Computed values

Q: What does r²SCAN+D3(BJ) give for a neutral vacancy on the C sublattice in rhombohedral V$_{2}$CS (R-3m, No. 166) (relative to the pure elements, supercell of 28 atoms)?
A: The formation energy is 2.22 eV.

Task: estimate the TM result for a neutral O interstitial in monoclinic TiMo$_{6}$Al (C2/m, No. 12) (relative to the pure elements, supercell of 24 atoms) (remark: doubtful: it includes the strain energy of another functional's geometry).
Answer: formation energy -1.79 eV

Q: What does r²SCAN+rVV10 give for a neutral S-on-Sn antisite defect (site 2 of 2) in trigonal Hf$_{3}$Sn$_{2}$S$_{3}$Se$_{7}$ (P3m1, No. 156) (relative to the pure elements, supercell of 45 atoms)?
A: The formation energy is 2.40 eV.

Task: estimate the PBEsol result for neutral interstitial La in cubic La$_{3}$TlC (Pm-3m, No. 221) (relative to the pure elements, supercell of 35 atoms).
Answer: formation energy 1.44 eV

Q: What does HSE06 give for a neutral vacancy on the Si sublattice (next to 1 C) in orthorhombic GeSi$_{6}$C (Amm2, No. 38) (relative to the pure elements, supercell of 64 atoms) (remark: doubtful: it includes the strain energy of another functional's geometry)?
A: The formation energy is 2.35 eV.

Task: estimate the r²SCAN+D3(BJ) result for a neutral Xe interstitial in Ga2AlTe3 (C2/m) (36-atom cell, from the pure elements).
Answer: formation energy 3.70 eV

Q: What does r²SCAN+SOC give for a neutral vacancy on the Sc sublattice (site 1 of 7) in orthorhombic ordered Sc$_{7}$Hf$_{0.5}$Ti$_{0.5}$ (Amm2, No. 38) (relative to the pure elements, supercell of 32 atoms)?
A: The formation energy is 1.92 eV.

Task: estimate the r²SCAN result for a neutral O interstitial in monoclinic ordered In$_{0.625}$Ga$_{0.375}$P (Cm, No. 8) (relative to the pure elements, supercell of 32 atoms).
Answer: formation energy -1.69 eV

Q: What does r²SCAN give for a neutral vacancy on the S sublattice (site 1 of 3) in rhombohedral ordered Hg$_{0.25}$Zn$_{0.75}$S$_{0.75}$Te$_{0.25}$ (R3m, No. 160) (relative to the pure elements, supercell of 32 atoms) (remark: doubtful)?
A: The formation energy is 2.10 eV.

Task: estimate the r²SCAN result for a neutral Cu vacancy (site 2 of 3) in ZrCu7Al5 (Cm) (26-atom cell, from the pure elements).
Answer: formation energy 1.60 eV

Task: estimate the MACE-MPA-0 (machine-learned potential) result for a neutral Ti-on-Te antisite defect (site 3 of 3) in trigonal TiPt$_{2}$Se$_{3}$Te$_{3}$ (P3m1, No. 156) (relative to the pure elements, supercell of 36 atoms) (remark: doubtful: it includes the strain energy of another functional's geometry).
Answer: formation energy -0.30 eV

Task: estimate the r²SCAN+SOC result for a neutral vacancy on the Rh sublattice in tetragonal ScRhAu$_{2}$ (P4/mmm, No. 123) (relative to the pure elements, supercell of 32 atoms) (remark: doubtful: it includes the strain energy of another functional's geometry).
Answer: formation energy 1.83 eV